Computed values

Ag₂LiPCl₆ in R3, -3% biaxial strain in the (0001) plane | r²SCAN+D3(BJ) | strain energy per atom 3.663 meV/atom | mean biaxial stress (tension positive) -0.595 GPa